Simulation summary

SevenNet-0 (machine-learned potential) gives a (001) slab of ordered Hf0.5Ti0.5N (Pmmn) (18.7 Å film) a specific surface energy of 2.45 J m⁻².
LDA predicts that the (11-20) surface of MgZn2Te3 (P3m1) (4.4 Å film) (remark: doubtful: it includes the strain energy of another functional's geometry) has a specific surface energy of 0.35 J m⁻².